First-principles data

According to r²SCAN, the 180° (100) wall between ferroelectric domains of Pca21 orthorhombic ZrO$_2$ (with the tetragonal pattern kept and the polar layers in register, strained across the polar axis by 0% along a and +3% along b) (remark: not checked against measurements) has a domain wall energy density of 135.5 mJ/m², a rigid-wall hopping barrier for one step, O staying in its cation tetrahedron of 80.0 mJ/m² and a change of P across the DW, with O remaining inside its cation tetrahedron of 92.8 μC cm⁻².
According to LDA on r2SCAN+rVV10 geometries, the 180° domain wall on (010) in polar orthorhombic (Pca21) HfO2 (with the tetragonal pattern reversed and the polar layers shifted by half a cell, at +2% biaxial strain across the polar axis) (remark: not checked against measurements) has a domain wall energy density of 332.6 mJ/m².
According to r²SCAN, the 180° domain wall on (010) in polar orthorhombic (Pca21) Hf0.5Zr0.5O2 (with the tetragonal pattern kept and the polar layers in register, cations ordered in planes that alternate along c, at -3% biaxial strain across the polar axis) (remark: not checked against measurements) has a domain wall energy density of 439.2 mJ/m², a rigid-wall hopping barrier for one step, O staying in its cation tetrahedron of 33.1 mJ/m² and a change of P across the DW, with O remaining inside its cation tetrahedron of 124.7 μC cm⁻².